Calculated properties

tetragonal AlMnSi (P4/nmm) was studied in r2SCAN, where its total magnetic moment per atom equals 0.71 μB per atom. Within r2SCAN+rVV10, Sr2SnC3 (Pbam) is found to have an average volume per atom of 20.9 Å3/atom. Within r2SCAN, Ir4Ge3 (Cmcm) is found to have a formation energy from the elements of -0.10 eV/atom. monoclinic P₅SiTi₂V (C2/m) was studied in r2SCAN+rVV10, where its average volume per atom equals 15.2 Å3/atom. monoclinic Gd₂O₅V (Cm) was studied in r2SCAN+U, where its volumetric mass density equals 7.55 g/cm3 and its E_hull (compound itself excluded from the hull) equals 316 meV/atom. Mg2PdPt (Fm-3m) was studied in r2SCAN, where its volumetric mass density equals 9.35 g/cm3, its E_hull (compound itself excluded from the hull) equals 6 meV/atom, its E_coh equals 4.12 eV/atom and its density of states at the Fermi level equals 0.33 per eV per atom. monoclinic AlCu₂Mn₂Zn (C2/m) was studied in r2SCAN, where its average volume per atom equals 13.7 Å3/atom. Within r2SCAN+rVV10, BiNbO5 (P21/c) is found to have an average volume per atom of 12.6 Å3/atom. cubic AuFePd₆ (Fm3̄m) (pair: Au Fe) was studied in PET-OMATPES, in a cluster expansion on structures that the potential relaxed and DFT didn't, where its E_ord (MLIP-CE) equals -37 meV/atom. Within r2SCAN+rVV10, tetragonal GaHg₂LiS₄(101) surface (I4̄) (remark: may be polar) is found to have a γ_surf of 0.59 J/m². Within r2SCAN, tetragonal CuKS₄W(110) surface (I4̄) is found to have a γ_surf of 0.16 J/m². Within r2SCAN, MnPdGa4 (P42/mmc) is found to have a maximum local moment m_max of 2.68 Bohr magnetons, a J_s of 0.00 T, a spin polarization ratio at the Fermi energy (absolute value) of 0.00 % and an energy of the lowest non-ferromagnetic order relative to the ferromagnetic state of -206.6 meV per magnetic atom.